DFT results

At the r2SCAN+rVV10 level, cubic Mo(110) grown on cubic BaF2(111), coincidence cell 2 (remark: this method failed a lab check: work of separation) shows a work of separation of 0.615 J/m².
According to r2SCAN+rVV10, cubic Fe(100) grown on cubic AlSb(100), coincidence cell 2 (remark: this method failed a lab check: work of separation) has a work of separation of 2.12 J/m².
At the r2SCAN+rVV10 level, hexagonal WSe2(0001) grown on cubic BeS(111)B shows a work of separation of 0.483 J/m², a shortest distance across of 2.31 Å and an interface dipole of -0.960 eV.
According to r2SCAN+rVV10, cubic BaF2(110) grown on monoclinic Lu2WO6(001) has a work of separation of 1.07 J/m², a shortest distance across of 1.99 Å and an interface dipole of -1.94 eV.
According to r2SCAN+rVV10, I4/mmm NbPd3(101) on P42/mnm GeO2(100) (remark: this method failed a lab check: work of separation) has a work of separation of 3.36 J/m².
At the r2SCAN+rVV10 level, hexagonal Mg(10-11) grown on cubic CsBr(110) (remark: this method failed a lab check: work of separation) shows a work of separation of 0.234 J/m².
According to r2SCAN+rVV10, hexagonal Ta2GaC(0001) grown on orthorhombic InS(101) (remark: this method failed a lab check: work of separation) has a work of separation of 3.17 J/m².
According to r2SCAN+rVV10, P63/mmc Mg(0001) on Pm-3m LaCd(111) has a work of separation of 1.45 J/m², a shortest distance across of 2.91 Å and a contact potential of 0.329 eV.
According to r2SCAN+rVV10, rhombohedral CaCN2(11-20) grown on rhombohedral SrCN2(01-12) has a work of separation of 0.617 J/m², a shortest distance across of 2.50 Å and an interface dipole of 0.294 eV.
At the r2SCAN+rVV10 level, Fm-3m ZrN(100) on R-3c GaF3(11-20) (remark: this method failed a lab check: work of separation) shows a work of separation of 1.85 J/m².
At the r2SCAN+rVV10 level, hexagonal TaS2(0001) grown on trigonal Ta2C(01-11) shows a work of separation of 2.12 J/m², a shortest distance across of 2.45 Å and a contact potential of 1.61 eV.
At the r2SCAN+rVV10 level, Fm-3m Al(111) on Fm-3m ZrB12(110) shows a work of separation of 2.56 J/m², a shortest distance across of 2.20 Å and a contact potential of -0.0993 eV.